Calculated properties

* Bi2Te3, sheet: LAK ionization potential 5.63 eV
* WSeTe, sheet, +1.5% uniaxial strain along a shortest lattice vector: DFT (PBEsol) (remark: doubtful) ionization potential 5.35 eV
* Ge2CO2, sheet, -1.5% biaxial strain in its plane: PBE+D3(BJ) ionization potential 7.55 eV
* arsenic triselenide (As2Se3), sheet: HSE06@PBE ionization potential 5.41 eV
* ordered Cd0.5Hg0.5Br2, sheet: HSE06@PBE ionization potential 7.71 eV
* indium monosulfide (InS), sheet, on the lattice of InSe: HSE06 hybrid DFT ionization potential 6.64 eV
* Sn2GeS6, sheet: r2SCAN+D3(BJ) ionization potential 6.95 eV
* GeSb2S4, sheet: HSE06 hybrid DFT (remark: doubtful: the step to a band edge, which was taken from another method's bands, may not hold here) ionization potential 5.35 eV